When tetragonal BaCu2BP (space group I4mm) is calculated with r2SCAN, the ρ0λ along c is 37.63 10⁻¹⁶ Ω m².